Computed values

PBE0-D3(BJ) on r2SCAN+rVV10 geometries run on amorphous SiO2 of low density, one Kr atom, at one cell's lowest site, centred 3.35 Å from the nearest atom of the undisturbed glass, closest contact Kr to O 3.38 Å (remark: not checked against measurements; the glass is a bond-switching model) finished: dissolution energy (referenced to the free gas, negative if favorable) = -0.29 eV
DFT (r2SCAN) run on amorphous InGaZnO4 (cooled at 270 K/ps), O atom (bonded to 1 In, 1 Ga and 1 Zn; 3.60 Å from the defect) at an O vacancy (charge 0; the missing O was bonded to 2 In and 1 Zn; nearest metals Zn at 1.7 Å, In at 1.8 Å, In at 2.3 Å, Ga at 3.2 Å and Ga at 3.2 Å) (remark: such values missed their lab check; a learned potential made the glass) finished: nuclear quadrupole coupling constant C_Q of ¹⁷O = 5.14 MHz, EFG tensor asymmetry = 0.23
DFT (r2SCAN) run on In-Ga-Zn oxide (amorphous, 2:1:2 metal atomic ratio), O atom (of a hydroxyl; neighbours In at 2.08 Å (which has 4 O), In at 2.15 Å (6 O); H at 0.985 Å; 0.98 Å from the defect) at interstitial H (charge +1; as a hydroxyl; nearest metals Ga at 2.4 Å, In at 2.4 Å, In at 2.7 Å, Zn at 2.8 Å and Zn at 3.0 Å) (remark: such values missed their lab check; a learned potential made the glass; the sign means little, as η is near 1) finished: nuclear quadrupole coupling constant C_Q of ¹⁷O = 5.16 MHz, EFG tensor asymmetry = 0.81
rev-vdW-DF2 run on reaction Mo((CH3)3CN)(NH)* → Mo((CH3)3CN)N* + H* on Mo/N-terminated β-Mo2N(001) finished: N–H distance in the transition state, breaking bond = 1.52 Å, modulus of the imaginary harmonic frequency of the transition structure on a rigid slab = 1322 cm^-1, net atomic Bader charges summed over the adsorbate in the transition state = -1.03 e, ZPE correction to the forward barrier = -0.16 eV
r2SCAN ΔSCF on r2SCAN+rVV10 geometries run on bare AlN(10-10), surface N atom (bonded to 3 Al, and to Ti of the adsorbate; level with the adsorbate-free surface's top heavy atom; one of 2 alike) beside intact adsorbed TiCl4, coverage 1.08 per nm² (remark: its lab check passed, but had no case like this; partly dissociated, with a bond stretched by over 18%) finished: EB(N 1s) (adsorbate-free surface E_vac = 0, calibrated to one experimental line) = 401.49 eV, nitrogen 1s core-electron binding energy shift (ΔCEBE) from the same level in the substrate = 0.39 eV, initial-state contribution to the N 1s core-level shift relative to the substrate peak = 0.77 eV, relaxation contribution to the N 1s chemical shift with respect to the substrate peak = -0.38 eV
DFT (PBEsol) run on W self-diffusion along the Σ17 (530)[001] symmetric tilt grain boundary in bcc W (remark: the same calculation in r2SCAN missed its lab check) finished: tungsten vacancy migration barrier in the [001] direction = 1.32 eV, tungsten vacancy migration barrier in the [3-50] direction = 1.32 eV, W self-interstitial migration energy along [001] = 1.06 eV, W self-interstitial migration energy along [3-50] = 1.59 eV
LDA on r2SCAN+rVV10 geometries run on hexagonal wurtzite Ga0.67Sc0.33N(0001) slab between the N-terminated (111) surfaces of two TaN electrodes shorted together, 8 cation planes in the film, cation-ordered with zigzag chains of the minority species, lattice mismatch taken up by straining the rock-salt TaN, sharp-interface monodomain model (remark: the same calculation in r2SCAN+rVV10 missed its lab check; the electrode is strained by up to 6.5%; an electrode reconstructed; includes any change in the interface's bonding) finished: switching-induced shift of the electron injection barrier (P away from minus toward the electrode) = 0.32 eV
optB88-vdW//rev-vdW-DF2 run on step Ti(C2H5)Br3* + H* → TiBr3* + C2H6* on Al3Ti(110) with Al termination (remark: the same calculation in rev-vdW-DF2 missed its lab check) finished: transition-state energy relative to the separately adsorbed reactants = 0.82 eV
ωB97M-V//ωB97X-D3(BJ) run on removal of one neutral chlorine atom from AlCl2(NCO)⁺ in vacuum to leave AlCl(NCO)⁺ (remark: not checked against measurements) finished: dissociation energy (T = 0 K) = 1.70 eV
r2SCAN+rVV10 run on monoclinic (P21/c) Hf0.5Zr0.5O2 where Gd and Ge occupy 12.5% and 6.25% of the cation sites and compensating vacancies occupy 3.12% of the O sites, stress-free, Hf13Zr13Gd4Ge2O62 SQS supercell, one configuration (remark: the cell is held, and may deform if free) finished: mean Z* of Gd = 4.01 e, mean Z* of Hf = 5.09 e, mean Z* of Zr = 5.20 e, mean Z* of Ge = 4.18 e, mean Z* of O = -2.55 e
optB88-vdW//rev-vdW-DF2 run on Al[CH3CH(CH2)CH3]3 adsorbate on the Al-terminated Al3Ta(110) slab (remark: the same calculation in rev-vdW-DF2 missed its lab check on binding energies; some starts fell apart, so it may be short-lived) finished: adsorption Gibbs free energy ΔG_ads(T, p) at T = 200 °C and p = 10 Pa, harmonic approximation = 0.23 eV, adsorption Gibbs free energy ΔG_ads(T, p) at T = 300 °C and p = 10 Pa, harmonic approximation = 0.53 eV, adsorption Gibbs free energy ΔG_ads(T, p) at T = 400 °C and p = 10 Pa, harmonic approximation = 0.83 eV
ωB97M-V//r2SCAN+rVV10 run on otherwise clean Al0.25Ga0.75N(10-10), reaction H* + H* → H2(g) (recombinative desorption) at two bonded surface atoms (Ga-H and N-H), 1.29 nm² cell (remark: r2SCAN+rVV10 missed its lab check on barriers; one random arrangement of the alloy) finished: activation energy barrier (Ea) = 2.69 eV, reverse barrier from the adsorbed products = 0.83 eV